r²SCAN+SOC run on CeCoSi2 [#63], Ga_{Si} (3-fold site), 1 in 16 finished: average DOS within approximately ±0.4 eV of the Fermi level = 1.263 states/eV per atom
GGA-PBEsol run on Ti3Nb2Ge3 [#193], Hf_{Ti}, 1 in 12 finished: average DOS within approximately ±0.4 eV of the Fermi level = 0.708 states/eV per atom
r²SCAN+rVV10 run on V6IrNi [#200], Co_{Ir}, 1 in 4 finished: average DOS within approximately ±0.4 eV of the Fermi level = 0.993 states/eV per atom
r²SCAN run on ZrGaAl2 [#123], Zr_{i}⁰, 32-atom cell finished: average DOS within approximately ±0.4 eV of the Fermi level = 0.418 states/eV per atom